According to r2SCAN+rVV10//rev-vdW-DF2, the SiH2 adsorbate on Ir(100) (remark: the same calculation in rev-vdW-DF2 missed its lab check) has a formation energy (against SiH4(g) and H2(g)) of -2.13 eV.
At the HISS level, near-interfacial F_i defect in an a-HfO2/a-InGaZn4O7 stack (0.0 Å into the amorphous InGaZn4O7 from interface 1, bonded to 2 Hf + 1 Zn at charge -1, Fermi level at the VBM of amorphous InGaZn4O7, against F2 molecules) (remark: one site in one model; includes a wider rearrangement of the stack; not checked against measurements) shows a formation energy (charge -1) of 0.24 eV.
At the DFT (r2SCAN) level, interstitial O near the interface of orthorhombic Hf0.5Zr0.5O2(100) on amorphous Al2O3 (4.1 Å into the amorphous Al2O3 from interface 1, bonded to 3 Al at charge 0, bonded to 3 Al at charge -2, Fermi level at the VBM of orthorhombic Hf0.5Zr0.5O2, against O2 molecules) (remark: one site in one model; its depth differs with its charge; not checked against measurements) shows a formation energy (charge -1) of 2.61 eV.
According to rev-vdW-DF2, the Rh adatom on Zn-precovered Rh(111) (11.9 Zn/nm²) (1.01 nm² of surface per periodic cell) (remark: this method missed its lab check on clean surfaces) has a formation energy (against Rh(s)) of 0.23 eV and a change in adsorption energy from the clean surface (positive if weaker) of -1.31 eV.
At the optB88-vdW//rev-vdW-DF2 level, CoH(PF3)2 adsorbed on Co/Si-terminated CoSi2(110) (remark: the same calculation in rev-vdW-DF2 missed its lab check) shows a formation energy (against Co(s), HF(g), PH3(g) and H2(g)) of -5.67 eV.
At the RPBE//rev-vdW-DF2 level, atomic H adsorbed on Ru(10-15) precovered with 17.7 Si per nm² (1.35 nm² cell) (remark: the same calculation in rev-vdW-DF2 missed its lab check on clean surfaces; the surface itself rearranges; the layer rearranges into a lower form than its reference; the layer is metastable) shows a formation energy (against H2(g)) of -0.67 eV and a change in adsorption energy from the clean surface (positive if weaker) of -0.15 eV.
According to r2SCAN+rVV10//rev-vdW-DF2, CH2CHC adsorbed on the Al/Cu-terminated (001) surface of η2-CuAl, indexed with b < c < a (remark: the same calculation in rev-vdW-DF2 missed its lab check) has a formation energy (against CH4(g) and H2(g)) of 4.20 eV.
At the hybrid DFT (HSE06) level, Si_C near the nitrided SiO2/4H-SiC(11-20) heterointerface (2.1 Å into the 4H-SiC from interface 2, at a site bonded to 4 Si, Fermi level at the VBM of 4H-SiC, against Si and graphite) (remark: one site in one model; not checked against measurements) shows a formation energy (charge +2) of 3.91 eV, a formation energy (charge +1) of 3.92 eV and a formation energy (charge 0) of 4.20 eV.